Compound; Space group; System; Theory; Computed smallest direct gap [eV]
KRhSe2; R-3m; in the RbRhSe2 lattice; hybrid DFT (HSE06); 1.939
ZnSiN2; P3m1; +0.75% uniaxial strain along [11-20]; hybrid DFT (HSE06); 2.027